Ag in Fm-3m, (311) surface, 12.2 Å film
functional: hybrid DFT (HSE06)
density of states within about 0.2 eV of the Fermi level: 0.216 states/eV per atom

Ag2Cu5 in I4/mmm, (100) surface, 5.5 Å film
functional: DFT-PBEsol
density of states within about 0.2 eV of the Fermi level: 0.338 states/eV per atom

Ta$_{8}$Ru (110) surface in I4/mmm, No. 139, slab thickness = 6.9 Å
functional: r2SCAN+SOC
density of states within about 0.2 eV of the Fermi level: 1.072 states/eV per atom

Mg$_{3}$PtPd (001) surface in Cmcm, No. 63, slab thickness = 9.1 Å
functional: hybrid DFT (HSE06)
density of states within about 0.2 eV of the Fermi level: 0.311 states/eV per atom